Computed values

r2SCAN+SOC gives the (10-10) surface of Ba2SrAu6 (P6/mmm) (14.3 Å film) (remark: doubtful: it includes the strain energy of another functional's geometry) a surface energy of 0.75 J/m². vdW-DF-cx gives the GaAl4AsSb4(11-20) surface (R3m, #160) (d_slab = 8.6 Å) an ionization energy of 4.99 eV. PBEsol gives PdAu2Sn4 (C2/m) a lowest optical phonon at the zone centre (negative if imaginary) of 39.37 cm⁻¹. PBEsol predicts that RbLi2BiCl6 (R-3) has an elastic constant C13 of 7.58 GPa, an elastic constant C33 of 22.95 GPa, an elastic constant C44 of 5.19 GPa, a Poisson's ratio (Hill average) of 0.284, a longitudinal speed of sound in a polycrystal of 2.914 km/s and a transverse speed of sound in a polycrystal of 1.600 km/s. rVV10 gives an ultrathin sheet of Ti2SnPtSe8 (C2/m, #12) (2-layer stack) a computed band gap of 0.00 eV. HSE06 gives the HgTl2SnI4(010) surface (C2/m, #12) (d_slab = 4.6 Å) a mean distance to the nearest neighbour of 3.160 Å, a distance between the film's outermost nuclei of 5.895 Å and a shortest distance between two atoms of 2.891 Å. r2SCAN predicts that NiCu (Pnma, #62) has a density of states within about 0.4 eV of the Fermi level of 0.830 states/eV per atom, a spin polarisation near the Fermi level of -60.01 % and a largest spin moment on one atom of 0.632 μB. r2SCAN gives Pd2Au3CuSn6 (P-3m1, #164) a volume of 21.1 Å³ per atom.